revPBE run on stibnite Sb2S3 (remark: it relaxed far from the starting structure) finished: highest vibrational frequency at Γ including longitudinal-transverse optical splitting = 345 cm⁻¹
HSE06+D3 run on SnCs2I6 double perovskite finished: highest vibrational frequency at Γ including longitudinal-transverse optical splitting = 187 cm⁻¹
HSE06+D3 run on spinel Fe2ZnO4 finished: highest vibrational frequency at Γ including longitudinal-transverse optical splitting = 694 cm⁻¹
RPBE run on normal spinel Al2MgO4 finished: highest vibrational frequency at Γ including longitudinal-transverse optical splitting = 800 cm⁻¹
rev-vdW-DF2 run on spinel Cr2HgS4 (remark: the same as without the splitting, since it is a metal in rev-vdW-DF2) finished: highest vibrational frequency at Γ including longitudinal-transverse optical splitting = 370 cm⁻¹
RPBE run on rock-salt RbCl in Fm-3m finished: highest vibrational frequency at Γ including longitudinal-transverse optical splitting = 149 cm⁻¹, LO phonon frequency at Γ = 149 cm⁻¹; vs observed: zone-centre LO phonon = 173 cm⁻¹ (infrared reflectivity oscillator fit)
PBE0 run on NdGaO3 in Pnma finished: highest vibrational frequency at Γ including longitudinal-transverse optical splitting = 700 cm⁻¹
r2SCAN+D3 run on monoclinic GaTe in C2/m finished: highest vibrational frequency at Γ including longitudinal-transverse optical splitting = 286 cm⁻¹
DFT-PBE run on InTe-II (remark: the same as without the splitting, since it is a metal in PBE) finished: highest vibrational frequency at Γ including longitudinal-transverse optical splitting = 77.0 cm⁻¹
vdW-DF-cx run on Ti4AlN3 MAX phase (remark: the same as without the splitting, since it is a metal in vdW-DF-cx) finished: highest vibrational frequency at Γ including longitudinal-transverse optical splitting = 619 cm⁻¹
r2SCAN0 run on YAG (Al5Y3O12) finished: highest vibrational frequency at Γ including longitudinal-transverse optical splitting = 892 cm⁻¹
HSE06+D3 run on cubic ZrBaO3 finished: highest vibrational frequency at Γ including longitudinal-transverse optical splitting = 724 cm⁻¹
LAK run on Ti3GeC2 in P63/mmc (remark: the same as without the splitting, since it is a metal in LAK) finished: highest vibrational frequency at Γ including longitudinal-transverse optical splitting = 672 cm⁻¹
revPBE+D3 run on cubic MoAg2O4 (remark: D3 may have made this false) finished: highest vibrational frequency at Γ including longitudinal-transverse optical splitting = 843 cm⁻¹
DFT-PBEsol run on MnBaO3 in P63mc finished: highest vibrational frequency at Γ including longitudinal-transverse optical splitting = 678 cm⁻¹
revTPSS run on Be in P63/mmc (remark: the same as without the splitting, since it has no polar mode) finished: highest vibrational frequency at Γ including longitudinal-transverse optical splitting = 712 cm⁻¹
r2SCAN+rVV10 run on wurtzite BeO in P63mc finished: highest vibrational frequency at Γ including longitudinal-transverse optical splitting = 1117 cm⁻¹; vs observed: zone-centre LO phonon = 1085 cm⁻¹ (wurtzite, single crystal, A1)
MS2 run on alpha-Sn in Fd-3m (remark: the same as without the splitting, since it has no polar mode) finished: highest vibrational frequency at Γ including longitudinal-transverse optical splitting = 176 cm⁻¹; vs observed: zone-centre LO phonon = 200 cm⁻¹ (298 K, semiconducting form)
RPBE run on CuBa2TeO6 in C2/m (remark: it relaxed far from the starting structure) finished: highest vibrational frequency at Γ including longitudinal-transverse optical splitting = 633 cm⁻¹
vdW-DF-cx run on cubic NbC (remark: the same as without the splitting, since it is a metal in vdW-DF-cx) finished: highest vibrational frequency at Γ including longitudinal-transverse optical splitting = 539 cm⁻¹
PBE+D3 run on diamond-cubic Ge in Fd-3m (remark: the same as without the splitting, since it has no polar mode) finished: highest vibrational frequency at Γ including longitudinal-transverse optical splitting = 285 cm⁻¹; vs observed: zone-centre LO phonon = 301 cm⁻¹ (300 K)
BLYP run on Co3O4 in Fd-3m finished: highest vibrational frequency at Γ including longitudinal-transverse optical splitting = 605 cm⁻¹
BLYP run on Bi2Mo2O9 in P21/c finished: highest vibrational frequency at Γ including longitudinal-transverse optical splitting = 891 cm⁻¹
revPBE+D3 run on tetragonal MoBaO4 finished: highest vibrational frequency at Γ including longitudinal-transverse optical splitting = 886 cm⁻¹